DFT results

Within transition-state theory on optB88-vdW//r2SCAN+rVV10, tris(dimethylamino)silane adsorbed on clean (0001) facet of Ru (1.01 nm² cell, gas at 10 Pa) (remark: not checked against measurements) is found to have a base-10 logarithm of the equilibrium fractional coverage of the intact adsorbate at 250 °C, without reactions of -2.7. A Cl atom (in Cl2HHfO; bonded to Hf) of the adsorbed product of the step O-HfCl3* + H2O → O-HfCl2(OH)* + HCl (earlier: HfCl4 binds at O-H and loses Cl as HCl) on hydroxylated monoclinic HfO2(-111), with 2.3 terminal OH and 2.3 bridging OH per nm² (coverage 0.76 per nm²) was studied in r2SCAN ΔSCF on r2SCAN+rVV10 geometries (remark: its lab check passed, but had no case like this; the product may have lower forms), where its binding energy Eb of the chlorine 2p3/2 level with respect to the vacuum level of the surface without adsorbates (calibrated to one measured line) equals 203.89 eV. Mg substituting for In in rhombohedral ZnInGaO4 (IGZO) (R3m) (ordered model, charge -1, no free-carrier scattering, averaged over directions) was studied in HSE06 (partly with r2SCAN force constants) + T-matrix and Boltzmann transport (remark: the same calculation in r2SCAN missed its lab check on dopants that give free carriers; the defect's scattering is probably a little low; the real, disordered material conducts heat much less well), where its κ_lat(300 K) at a defect concentration of 1×10¹⁷ cm⁻³ equals 25.4 W/(m K), its phononic thermal conductivity at room temperature with 1 × 10¹⁸ defects per cubic centimeter equals 25.4 W/(m K), its κ_lat(300 K) at a defect concentration of 1×10¹⁹ cm⁻³ equals 25.1 W/(m K), its 300 K lattice thermal conductivity at a defect density of 1E20 cm-3 equals 23.3 W/(m K) and its lattice thermal conductivity at room temperature for a defect concentration of 1 × 10²¹ cm⁻³ equals 16.0 W/(m K). Within r2SCAN on HSE06 geometries, Hf in an interstitial position in Si (elemental silicon) (charge +1, spin 3/2, about Td symmetry, nucleus: Si with 4 Si at 2.35 to 2.36 Å, 6.1 Å from the atom with the most spin, mean of 24 alike) (remark: the isotropic part lacks core polarization) is found to have an A_iso(²⁹Si) of -2.79 MHz and a b(²⁹Si) (A∥ = a + 2b) of -0.33 MHz. Within r2SCAN+rVV10, the reaction [C2H3O2]* + Hf(NEtMe)4 → NEtMe* + [C2H3O2]Hf(NEtMe)3 (Hf(NEtMe)4 = tetrakis(ethylmethylamido)hafnium) at a full inhibitor layer of acetic acid (bound by AcOH + OH* → C2H3O2* + H2O; 3.4 per nm²) on amorphous SiO2 film surface with an areal OH density of 4.1/nm² (1.45 nm² cell) (remark: an unconfirmed saddle; one patch of a glass that a learned potential made; the slab has a lower form) is found to have a Bader charge of the reacting Si atom at the transition state of 3.27 e, a Bader charge of the reacting O atom at the transition state of -1.34 e, a Bader charge of the reacting Hf atom at the transition state of 2.46 e and a Bader charge of the reacting N atom at the transition state of -1.48 e. Within rev-vdW-DF2, O adatom on Mo(110) precovered with 6.8 O atoms per nm² (1.75 nm² cell) is found to have a net adsorbate charge (Bader partitioning of the electron density) of -1.07 e, a work function shift upon adsorption of 0.01 eV and a harmonic ν_max of the adsorbate of 480 cm⁻¹. Within scalar-relativistic r2SCAN, an isolated pair of neutral Co and Sb atoms (lowest electronic state found) is found to have a highest occupied orbital eigenvalue εH at 0.3 Å of -3.36 eV, a highest occupied orbital eigenvalue εH at 0.35 Å of -2.12 eV, a highest occupied orbital eigenvalue εH at 0.4 Å of -6.49 eV, a highest occupied orbital eigenvalue εH at 0.45 Å of -6.47 eV, a highest occupied orbital eigenvalue εH at 0.5 Å of -5.72 eV and a highest occupied orbital eigenvalue εH at 0.6 Å of -5.68 eV. Within optB88-vdW//rev-vdW-DF2, Rh(111) with adsorbed CH3C(O)NCH (remark: the same calculation in rev-vdW-DF2 missed its lab check; some starts fell apart, so it may be short-lived) is found to have a formation energy relative to CH4(g), NH3(g), H2O(g) and H2(g) of 3.05 eV.